Computed values

crystal & space group & system & theory & remark & a$_{iso}$(²⁷Al) [MHz] & ²⁷Al dipolar hyperfine coupling b (A$_{∥}$ = a$_{iso}$ + 2b) [MHz] \\
\hline
AlN (aluminum nitride) & - & complex formed by B substituting for Al and Si substituting for Al (BAl–SiAl), charge 0, spin 1/2, about C1 symmetry, nucleus: Al with 4 N at 1.88 to 1.93 Å, 2.48 Å from the atom with the most spin & DD-PBE0 on HSE06 geometries & the isotropic part lacks core polarization & -10.5 & 5.72 \\
alpha-Al2O3 & R-3c & Ga on Al's site next to Si on Al's site, charge 0, spin 1/2, about C3 symmetry, nucleus: Al with 6 O at 1.83 to 2.00 Å, 3.77 Å from the atom with the most spin, mean of 3 alike & DD-PBE0 on HSE06 geometries & this charge is never the stable one; the isotropic part lacks core polarization & 5.85 & 0.35 \\